Calculated properties

[HSE06 on r2SCAN geometries] non-crystalline In–Ga–Zn oxide with [In]:[Ga]:[Zn] = 5:1:3, Ga atom (neighbours O at 1.84, 1.89, 1.93 and 2.20 Å; H at 1.63 Å; nearest metal Zn at 2.89 Å; 1.63 Å from the defect) at an O vacancy holding two H (charge 0; as two H on metals; the missing O was bonded to 2 In, 1 Ga and 1 Zn; nearest metals Zn at 2.1 Å, Ga at 2.1 Å, In at 2.2 Å, In at 2.3 Å and In at 3.4 Å) (remark: such values missed their lab check; a learned potential made the glass): ⁷¹Ga NMR quadrupolar coupling parameter C_Q = 11.5 MHz, EFG asymmetry parameter η = 0.38
[LAK on r2SCAN geometries] amorphous Ga-Zn-O with Ga:Zn = 5:1, O atom (bonded to 3 Ga at 1.82 to 1.95 Å), quenched sample no. 5, free of defects (remark: such values missed their lab check; a learned potential made the glass): C_Q (e²qQ/h) of ¹⁷O = 5.83 MHz
[ωB97X-V] intermediate of the gas-phase ligand exchange Mo(N(CH3)2)4 + SiH2I2 → Mo(N(CH3)2)3I + SiH2IN(CH3)2, spin multiplicity 1, containing both the breaking and the forming bonds: q_Hirshfeld (first reactant fragment) = 0.27 e
[PBEsol ΔSCF on r2SCAN+rVV10 geometries] bare Cu(111), C atom (in CO; bonded to O, and to 3 Cu of the surface) of the adsorbed product of the step CCTBA → CO* + C11H10Co2O5* (CCTBA dissociates at its Co-C bond), coverage 1.14 per nm² (remark: not checked against measurements; the product may have lower forms): core-level C 1s binding-energy shift (relative to C bonded to O and Co in gaseous CCTBA, a mean over 6 such atoms, after adding the adsorbate-free surface's work function) = -2.56 eV
[r2SCAN+rVV10] single Zr atom on free-standing monolayer 1H-MoSe2 with a V_MoSe3 vacancy complex (one Mo and three neighbouring Se, cut from the upper face), at the site where it settles coming from above: q_Bader(Zr) = 1.57 e, local magnetic moment on the Zr atom from Hirshfeld partitioning = 0.00 μ_B, total spin moment M_tot = 0.0 μ_B, shortest Zr-Se distance = 2.61 Å, shortest Zr-Mo distance = 2.88 Å
[r2SCAN ΔSCF on r2SCAN+rVV10 geometries] clean NiAl(110), F atom (in C4F4; bonded to C; F-C 1.37 Å; one of 2 alike) of reacted hexafluorobutadiene (split into 2 × F (on Al) and C4F4 (on Al and Ni)), adsorption density 1.08 nm⁻² (remark: not checked against measurements; other products may be lower): core-level F 1s binding-energy shift (relative to F bonded to C in gaseous C4F6, a weighted mean over 6 such atoms, after adding the adsorbate-free surface's work function) = -3.80 eV, initial-state part of the F 1s shift (relative to F bonded to C in gaseous C4F6, a weighted mean over 6 such atoms, after adding the adsorbate-free surface's work function) = -0.89 eV, final-state (screening) part of the F 1s shift (relative to F bonded to C in gaseous C4F6, a weighted mean over 6 such atoms, after adding the adsorbate-free surface's work function) = -2.91 eV
[HISS] baddeleyite (zirconium dioxide), interstitial Zr, total magnetic moment 0 μB for q = +4 and 1 μB for q = +3 (remark: an unsure charge correction): configuration coordinate displacement ΔQ for the +4/+3 transition = 1.50 amu^½ Å, maximum atomic displacement between charge states +4 and +3 = 0.08 Å
[PBEsol on r2SCAN geometries] iridium oxide (IrO2) in P4_2/mnm, Ge dissolved, chemical potentials bounded by the elemental phases or spontaneous vacancy formation, competing compounds not considered (remark: the same calculation in r2SCAN missed its lab check): activation energy for Ir-vacancy-mediated diffusion at equilibrium under Ir-rich conditions, referenced to the most stable site = 7.69 eV, O-rich equilibrium activation enthalpy of diffusion via V_Ir, with its most stable site as the zero of energy = 5.03 eV
[PBEsol on HSE06 geometries] HZO (HfZrO4) in Pc, complex of a La atom occupying a Hf lattice site and an Y atom occupying a Zr lattice site, polar orthorhombic phase, Hf and Zr in alternate (001) planes, charge -1, spin 1/2, about C1 symmetry, nucleus: O with 2 Hf at 2.13 to 2.20 Å, 1 Zr at 2.27 Å and 1 O at 2.28 Å, with the most spin (remark: this charge is never the stable one; the defect's images may have set the spin's place): isotropic ¹⁷O hyperfine constant A_iso = -32.6 MHz, ¹⁷O anisotropic hfi parameter (A∥ − a)/2 = -68.9 MHz, quadrupolar coupling constant χ of oxygen-17 = -6.08 MHz, net spin within the atom's Voronoi cell = 0.446 electrons
[LDA on r2SCAN+rVV10 geometries] a free-standing (0001) film of 7 cation layers cut from wurtzite (P63mc) GaN, 2×2 cell, with 3 × (OH⁻ added on the positive face and H⁺ added on the negative face), doped with 1 Al for Ga per 35 Å² cell, dopants in the outermost cation layer at the polarization's negative face (remark: the same calculation in r2SCAN+rVV10 missed its lab check): Al segregation energy with respect to the middle of the slab (negative values favor segregation) = -0.001 eV per Al
[DD-RSH-CAM] inverse spinel zinc orthostannate in P4_122, In atom occupying a Sn lattice site (remark: a charge may not be stable; this method missed its lab check on levels): 0–0 transition energy for electron capture starting from charge state 0 = 2.88 eV, relaxation energy E_rel (electron capture, initial charge 0) = 1.52 eV, mean energy of the phonons coupled to electron capture by a center of charge 0 = 42 meV, lower bound on the Huang–Rhys factor S for electron capture in charge state 0 = 36.0, classical barrier for nonradiative electron capture in the 0 charge state = 0.30 eV, Eem (radiative e⁻ capture, initial charge 0) = 1.36 eV
[G0W0@ωB97X-D3(BJ)//ωB97X-D3(BJ)] gaseous LuMe2, name: dimethyllutetium (remark: not checked against measurements): binding energy of occupied level 1 counted down from the HOMO, degenerate levels counted once = 6.2 eV, binding energy of occupied level 2 counted down from the HOMO, degenerate levels counted once = 8.8 eV, binding energy of occupied level 3 counted down from the HOMO, degenerate levels counted once = 9.0 eV, binding energy of occupied level 4 counted down from the HOMO, degenerate levels counted once = 9.6 eV, binding energy of occupied level 5 counted down from the HOMO, degenerate levels counted once = 9.9 eV, binding energy of occupied level 6 counted down from the HOMO, degenerate levels counted once = 13.2 eV